When GeSi₂N₄ in Imma, No. 74 (+1.6% (001) biaxial strain, out-of-plane dimension fixed) is calculated with DFT-PBE, the lowest Γ-point phonon frequency excluding acoustic modes (imaginary reported as negative) is 166.4 cm⁻¹.

We ran r2SCAN+D3(BJ) on a sheet of WSeTe (-2% biaxial strain in its plane) and found that its lowest Γ-point phonon frequency excluding acoustic modes (imaginary reported as negative) is 142.3 cm⁻¹.

We ran CHGNet 0.3.0 (machine-learned potential) on Sc3AlN4 in Cmmm and found that its lowest Γ-point phonon frequency excluding acoustic modes (imaginary reported as negative) is -32.54 cm⁻¹.

We ran GFN1-xTB (tight binding) on Sn₂GeSi in P3m1, No. 156 (+1.5% (0001) biaxial strain, out-of-plane dimension fixed) and found that its lowest Γ-point phonon frequency excluding acoustic modes (imaginary reported as negative) is 31.79 cm⁻¹.

We ran PET-OMat-S (machine-learned potential) on In3Ga2Sb4As in Imm2 and found that its lowest Γ-point phonon frequency excluding acoustic modes (imaginary reported as negative) is 33.39 cm⁻¹.

We ran PBE+D3(BJ) on AlCuS₂ in R-3m, No. 166 and found that its lowest Γ-point phonon frequency excluding acoustic modes (imaginary reported as negative) is 90.13 cm⁻¹, its relative permittivity ε_r (electronic contribution, averaged over directions) is 7.007 and its static refractive index n(0) averaged over directions is 2.647. When AlCuS2 (chalcopyrite, I-42d) is measured, the refractive index is 2.4.

When HfZr3S8 in R-3m is calculated with MACE-MPA-0 (machine-learned potential), the lowest Γ-point phonon frequency excluding acoustic modes (imaginary reported as negative) is 39.65 cm⁻¹.

We ran DFT-r2SCAN on SnGeSi₆ in R3m, No. 160 and found that its lowest Γ-point phonon frequency excluding acoustic modes (imaginary reported as negative) is 98.48 cm⁻¹.

We ran MACE-MPA-0+D3(BJ) (machine-learned potential) on Al₂ScLaO₆ in R3, No. 146 and found that its lowest Γ-point phonon frequency excluding acoustic modes (imaginary reported as negative) is 153.7 cm⁻¹.

When cubic perovskite ZrCaO₃ is calculated with DFT-r2SCAN, the lowest Γ-point phonon frequency excluding acoustic modes (imaginary reported as negative) is -175.8 cm⁻¹.

We ran SevenNet-l3i5 (machine-learned potential) on MnCoNi in I4mm (remark: not the ground state) and found that its lowest Γ-point phonon frequency excluding acoustic modes (imaginary reported as negative) is 203.7 cm⁻¹.

When ZrTi3O8 in Cmmm (+3% shear strain between [100] and [010]) is calculated with DFT (LDA), the lowest Γ-point phonon frequency excluding acoustic modes (imaginary reported as negative) is -63.80 cm⁻¹.

We ran PET-OMAD-S+D3(BJ) (machine-learned potential) on ZrPCl in P3m1 (+1.2% biaxial strain in the (0001) plane) and found that its lowest Γ-point phonon frequency excluding acoustic modes (imaginary reported as negative) is 140.8 cm⁻¹.

When ZnMg₃O₄ in C2/m, No. 12 (+1.5% (001) biaxial strain, out-of-plane dimension fixed) is calculated with PET-OMat-S (machine-learned potential), the lowest Γ-point phonon frequency excluding acoustic modes (imaginary reported as negative) is 129.1 cm⁻¹.

We ran DFT-r2SCAN on SnGe₂Si₃N₈ in Pm, No. 6 (pressurized to 10 GPa) and found that its lowest Γ-point phonon frequency excluding acoustic modes (imaginary reported as negative) is 78.16 cm⁻¹, its relative permittivity ε_r (electronic contribution, averaged over directions) is 4.584 and its static refractive index n(0) averaged over directions is 2.141.

When B₂NP in R3m, No. 160 (biaxially strained by +2% in the (0001) plane) is calculated with PET-MAD-S 1.6 (machine-learned potential), the lowest Γ-point phonon frequency excluding acoustic modes (imaginary reported as negative) is 309.1 cm⁻¹.